Simulation summary

1. orthorhombic hafnium oxide (Pca21), Al replacing Hf complexed with Al replacing Hf, charge -1, spin 1/2, about C1 symmetry, nucleus: Al with 5 O at 1.87 to 2.18 Å, part of the defect, 2.73 Å from the atom with the most spin: hybrid DFT (HSE06) (remark: this charge is never the stable one; the electron may be partly the host's own; the isotropic part lacks core polarization) isotropic ²⁷Al hyperfine coupling a -4.70 MHz, axial ²⁷Al hyperfine coupling b (A∥ = a + 2b) 0.59 MHz